TaNbAgS4 (P3m1) / HSE06+D3(BJ) / computed electronic band gap 0.00 eV
La2AsTe(10-10) (R-3m), 11.4 Å thick film / r²SCAN+SOC / computed electronic band gap 0.00 eV
Ti3InN(100) (C2/m), 4.4 Å thick film / hybrid DFT (HSE06) / computed electronic band gap 0.00 eV
zirconium(IV) silicate (Pmn2_1) / hybrid DFT (HSE06) / computed electronic band gap 4.57 eV; vs lab value: ZrSiO4 (phase not stated): band gap = 6.5 eV
K2PdCdHgCl8 (Cm) / optB88-vdW / computed electronic band gap 1.77 eV
Sc2SbSe(100) (Pnma), 6.8 Å thick film / hybrid DFT (HSE06) / computed electronic band gap 0.00 eV
Sr4PbS5(100) (I4/mmm), 4.2 Å thick film / hybrid DFT (HSE06) / computed electronic band gap 3.04 eV
La2Ni(110) (C2/m), 7.0 Å thick film / DFT (r2SCAN) / computed electronic band gap 0.00 eV
FeAl6Si2(10-10) (P-62m), 5.8 Å thick film / PBEsol+SOC / computed electronic band gap 0.00 eV
CaY3Zr2N6 (C2/m) / hybrid DFT (HSE06) / computed electronic band gap 0.00 eV
In2PSb(010) (P2_1/m), 8.3 Å thick film / hybrid DFT (HSE06) / computed electronic band gap 0.00 eV
MgZr2Ti (P4/mmm) / HISS / computed electronic band gap 0.00 eV